Calculated properties

1. 2H-molybdenum(IV) selenide, F_Se defect: hybrid DFT (HSE06) distance from the F atom to its nearest neighbour, Mo (charge 0) 2.14 Å, displacement of the F atom from the lattice site (charge 0) 0.47 Å